Simulation summary

formula  case  theory  remark  result
second transition state in the aqueous oxidation of the Si-Ge bond of Si(OH)3-GeH3 (a cluster model of SiGe) by peracetic acid  3 further explicit waters, etchant at 1 mol/L, multistep oxidation; at this point: H transfer  ωB97M-V/SMD//B3LYP-D4  -  bond order (Wiberg) of the Si–Ge linkage to the departing fragment 0.82; IAO charge on the central Si atom 1.55 e; charge of the departing Ge atom in the intrinsic atomic orbital basis 0.12 e
SiH2F-GeH3 dissolved in water  prior to attack on the bond marked by the dash  ωB97M-V/SMD//B3LYP-D4  -  bond order (Wiberg) of the Si–Ge linkage to the departing fragment 0.97; IAO charge on the central Si atom 0.96 e; charge of the departing Ge atom in the intrinsic atomic orbital basis 0.20 e; HOMO energy -10.091 eV; lowest unoccupied MO energy (orbital may be spatially diffuse) 0.988 eV
the second transition state in the aqueous cleavage of the Si-Ge bond of Si(OSiH3)3-GeH3 (a cluster model of SiGe under its native oxide) by HF  3 further explicit waters, etchant at 1 mol/L, associative path; at this point: Si-Ge breaks  ωB97M-V/SMD//B3LYP-D4  -  bond order (Wiberg) of the Si–Ge linkage to the departing fragment 0.34; IAO charge on the central Si atom 1.85 e; charge of the departing Ge atom in the intrinsic atomic orbital basis -0.26 e
third transition state in the aqueous oxidation of the Si-Ge bond of SiH2(OH)-GeH3 (a cluster model of SiGe) by peracetic acid  3 further explicit waters, etchant at 1 mol/L, multistep oxidation; at this point: Si-O forms, Ge-O forms, Si-Ge breaks and O-O breaks  ωB97M-V/SMD//B3LYP-D4  -  bond order (Wiberg) of the Si–Ge linkage to the departing fragment 0.70; IAO charge on the central Si atom 0.98 e; charge of the departing Ge atom in the intrinsic atomic orbital basis 0.22 e; Wiberg index of the developing Si···O bond 0.06
first intermediate in the aqueous cleavage of the Si-Ge bond of Si(GeH3)2(OH)-GeH3 (a cluster model of SiGe) by F⁻  3 further explicit waters, etchant at 1 mol/L, associative path; at this point: adduct  ωB97M-V/SMD//B3LYP-D4  -  bond order (Wiberg) of the Si–Ge linkage to the departing fragment 0.75; IAO charge on the central Si atom 0.88 e; charge of the departing Ge atom in the intrinsic atomic orbital basis 0.00 e; WBI of the newly formed Si–F bond 0.36
first transition state in the aqueous cleavage of the Si-Ge bond of Si(GeH3)(OH)2-GeH3 (a cluster model of SiGe) by water (helped by F⁻)  3 further explicit waters, etchant at 1 mol/L, direct path with no adduct; at this point: Si-O forms, Si-Ge breaks and H transfer  ωB97M-V/SMD//B3LYP-D4  -  bond order (Wiberg) of the Si–Ge linkage to the departing fragment 0.36; IAO charge on the central Si atom 1.42 e; charge of the departing Ge atom in the intrinsic atomic orbital basis -0.27 e; Wiberg index of the developing Si···O bond 0.55
first intermediate in the aqueous cleavage of the Si-Ge bond of SiH3-GeH3 (a cluster model of SiGe) by F⁻  3 further explicit waters, etchant at 1 mol/L, associative path; at this point: adduct  ωB97M-V/SMD//B3LYP-D4  -  bond order (Wiberg) of the Si–Ge linkage to the departing fragment 0.80; IAO charge on the central Si atom 0.69 e; charge of the departing Ge atom in the intrinsic atomic orbital basis 0.03 e; WBI of the newly formed Si–F bond 0.29
first intermediate in the aqueous oxidation of the Si-Ge bond of SiH(GeH3)(OH)-GeH3 (a cluster model of SiGe) by H2O2  3 further explicit waters, etchant at 1 mol/L, multistep oxidation; at this point: adduct  ωB97M-V/SMD//B3LYP-D4  -  bond order (Wiberg) of the Si–Ge linkage to the departing fragment 0.89; IAO charge on the central Si atom 0.84 e; charge of the departing Ge atom in the intrinsic atomic orbital basis 0.15 e
the first transition state in the aqueous cleavage of the Si-Ge bond of SiH2(GeH3)-GeH3 (a cluster model of SiGe) by water (helped by ethylenediamine)  3 further explicit waters, etchant at 1 mol/L, associative path; at this point: Si-O forms  ωB97M-V/SMD//B3LYP-D4  -  bond order (Wiberg) of the Si–Ge linkage to the departing fragment 0.99; IAO charge on the central Si atom 0.36 e; charge of the departing Ge atom in the intrinsic atomic orbital basis 0.21 e; Wiberg index of the developing Si···O bond 0.15
first transition state in SiGe hydrolysis in liquid water, modeled as Si-Ge bond breaking in the SiH3-GeH3 cluster  3 further explicit waters, in pure water, direct path with no adduct; at this point: Si-O forms, Si-Ge breaks and 2 H transfers  ωB97M-V/SMD//B3LYP-D4  -  bond order (Wiberg) of the Si–Ge linkage to the departing fragment 0.50; IAO charge on the central Si atom 0.82 e; charge of the departing Ge atom in the intrinsic atomic orbital basis -0.17 e; Wiberg index of the developing Si···O bond 0.51
transition state in the aqueous oxidation of the Si-Ge bond of SiH2(GeH3)-GeH3 (a cluster model of SiGe) by peracetic acid with HF  3 further explicit waters, etchant at 1 mol/L, its parts already together, one-step oxidation; at this point: Si-O forms, Ge-O forms, Si-Ge breaks, O-O breaks and 2 H transfers  ωB97M-V/SMD//B3LYP-D4  -  bond order (Wiberg) of the Si–Ge linkage to the departing fragment 0.76; IAO charge on the central Si atom 0.53 e; charge of the departing Ge atom in the intrinsic atomic orbital basis 0.18 e; Wiberg index of the developing Si···O bond 0.40
the second transition state in the aqueous oxidation of the Si-Ge bond of SiHF2-GeH3 (a cluster model of SiGe) by peracetic acid  3 further explicit waters, etchant at 1 mol/L, multistep oxidation; at this point: Ge-O forms, Si-Ge breaks, O-O breaks and H transfer  ωB97M-V/SMD//B3LYP-D4  -  bond order (Wiberg) of the Si–Ge linkage to the departing fragment 0.72; IAO charge on the central Si atom 1.41 e; charge of the departing Ge atom in the intrinsic atomic orbital basis 0.14 e
first transition state in the aqueous cleavage of the Si-Ge bond of SiH-Ge at a corner of a ten-atom cage cut from silicon and capped with H, as on a (111) face, with Si elsewhere (a cluster model of SiGe) by OH⁻  3 further explicit waters, etchant at 1 mol/L, direct path with no adduct; at this point: Si-O forms, Si-Ge breaks and H transfer  ωB97M-V/SMD//B3LYP-D4  -  bond order (Wiberg) of the Si–Ge linkage to the departing fragment 0.79; IAO charge on the central Si atom 0.29 e; charge of the departing Ge atom in the intrinsic atomic orbital basis -0.06 e; Wiberg index of the developing Si···O bond 0.21
second saddle point along the reaction path for Si–Ge bond rupture by HF in water-solvated SiH3-GeH3 (cluster model for SiGe)  3 further explicit waters, etchant at 1 mol/L, associative path; at this point: Si-Ge breaks and 2 H transfers  ωB97M-V/SMD//B3LYP-D4  -  bond order (Wiberg) of the Si–Ge linkage to the departing fragment 0.16; IAO charge on the central Si atom 1.03 e; charge of the departing Ge atom in the intrinsic atomic orbital basis -0.33 e
first transition state in the aqueous oxidation of the Si-Ge bond of Si(OH)3-GeH3 (a cluster model of SiGe) by peracetic acid  3 further explicit waters, etchant at 1 mol/L, multistep oxidation; at this point: Si-O forms and H transfer  ωB97M-V/SMD//B3LYP-D4  -  bond order (Wiberg) of the Si–Ge linkage to the departing fragment 0.80; IAO charge on the central Si atom 1.56 e; charge of the departing Ge atom in the intrinsic atomic orbital basis 0.11 e; Wiberg index of the developing Si···O bond 0.44
second transition state in the aqueous oxidation of the Si-Ge bond of SiF3-GeH3 (a cluster model of SiGe) by H2O2  3 further explicit waters, etchant at 1 mol/L, multistep oxidation; at this point: Ge-O forms, Si-Ge breaks, O-O breaks and H transfer  ωB97M-V/SMD//B3LYP-D4  -  bond order (Wiberg) of the Si–Ge linkage to the departing fragment 0.65; IAO charge on the central Si atom 1.78 e; charge of the departing Ge atom in the intrinsic atomic orbital basis 0.12 e
TS3 structure on the Si–Ge cleavage pathway of SiH(GeH3)(SiH3)-GeH3 (a molecular model of SiGe) reacting with HF in water  3 further explicit waters, etchant at 1 mol/L, associative path; at this point: H transfer  ωB97M-V/SMD//B3LYP-D4  -  bond order (Wiberg) of the Si–Ge linkage to the departing fragment 0.04; IAO charge on the central Si atom 0.73 e; charge of the departing Ge atom in the intrinsic atomic orbital basis -0.12 e
intermediate in the aqueous oxidation of the Si-Ge bond of Si(GeH3)2F-GeH3 (a cluster model of SiGe) by peracetic acid  3 further explicit waters, etchant at 1 mol/L, multistep oxidation; at this point: adduct  ωB97M-V/SMD//B3LYP-D4  -  bond order (Wiberg) of the Si–Ge linkage to the departing fragment 0.93; IAO charge on the central Si atom 0.69 e; charge of the departing Ge atom in the intrinsic atomic orbital basis 0.20 e; WBI of the newly formed Si–O bond 0.33
first transition state in the aqueous cleavage of the Si-Ge bond of Si(GeH3)(OH)2-GeH3 (a cluster model of SiGe) by two HF  3 further explicit waters, etchant at 1 mol/L, its parts already together, associative path; at this point: Si-F forms  ωB97M-V/SMD//B3LYP-D4  -  bond order (Wiberg) of the Si–Ge linkage to the departing fragment 0.92; IAO charge on the central Si atom 1.14 e; charge of the departing Ge atom in the intrinsic atomic orbital basis 0.19 e; Wiberg index of the developing Si···F bond 0.17
transition state in the aqueous oxidation of the Si-Ge bond of Si(GeH3)(OH)2-GeH3 (a cluster model of SiGe) by H2SO5  3 further explicit waters, etchant at 1 mol/L, its parts already together, one-step oxidation; at this point: Si-O forms, Ge-O forms, Si-Ge breaks, O-O breaks and 2 H transfers  ωB97M-V/SMD//B3LYP-D4  a structure keeps a stray imaginary mode  bond order (Wiberg) of the Si–Ge linkage to the departing fragment 0.75; IAO charge on the central Si atom 1.21 e; charge of the departing Ge atom in the intrinsic atomic orbital basis 0.15 e; Wiberg index of the developing Si···O bond 0.29
first transition state in the aqueous cleavage of the Si-Ge bond of Si(GeH3)(OH)2-GeH3 (a cluster model of SiGe) by F⁻ with NH4⁺  3 further explicit waters, etchant at 1 mol/L, its parts already together, associative path; at this point: Si-F forms  ωB97M-V/SMD//B3LYP-D4  -  bond order (Wiberg) of the Si–Ge linkage to the departing fragment 0.83; IAO charge on the central Si atom 1.22 e; charge of the departing Ge atom in the intrinsic atomic orbital basis 0.08 e; Wiberg index of the developing Si···F bond 0.23
second transition state in the aqueous oxidation of the Si-Ge bond of SiH2(OH)-Ge(GeH3)3 (a cluster model of SiGe) by H2O2  3 further explicit waters, etchant at 1 mol/L, multistep oxidation; at this point: 2 H transfers  ωB97M-V/SMD//B3LYP-D4  -  bond order (Wiberg) of the Si–Ge linkage to the departing fragment 0.84; IAO charge on the central Si atom 0.94 e; charge of the departing Ge atom in the intrinsic atomic orbital basis -0.20 e